Q: What does ωB97X-D3(BJ) give for gaseous AuF2 (name: gold difluoride)?
A: The center-to-ligand Au-F separation is 1.889 angstrom and the F–Au–F interatomic angle is 180 deg.

Q: What does r²SCAN+rVV10 give for polar orthorhombic (Pca21) HfO2 ((101) film at -3% biaxial strain, uniform polarization reversal with oxygen crossing the cation planes, through Pbcm)?
A: The average relative displacement of anions and cations on polarization reversal is 0.652 angstrom and the mean effective charge of an anion over its switching displacement is -2.03 e.

Q: What does ωB97M-V//ωB97X-D3(BJ) give for the gas-phase dissociation MoO2Cl2(OMe2)⁻ (in loosely held pieces) → MoOCl2(OMe2) + O⁻ (remark: not checked against measurements)?
A: The dissociation energy (T = 0 K) is 6.43 eV.

Q: What does ωB97X-D3(BJ) give for gaseous BHFCl (name: chlorofluoroborane)?
A: The vibrational wavenumber in the harmonic approximation (mode 1 out of 6, lowest first) is 397 cm-1, the vibrational wavenumber in the harmonic approximation (mode 2 out of 6, lowest first) is 822 cm-1, the vibrational wavenumber in the harmonic approximation (mode 3 out of 6, lowest first) is 861 cm-1, the vibrational wavenumber in the harmonic approximation (mode 4 out of 6, lowest first) is 1103 cm-1, the vibrational wavenumber in the harmonic approximation (mode 5 out of 6, lowest first) is 1325 cm-1 and the vibrational wavenumber in the harmonic approximation (mode 6 out of 6, lowest first) is 2705 cm-1.